{"compound": "Rh-Ag-Au-Zn compound Rh6AgAuZn4", "space_group": "I4/mmm", "method": "r2SCAN", "formation energy from the elements [eV/atom]": -0.2}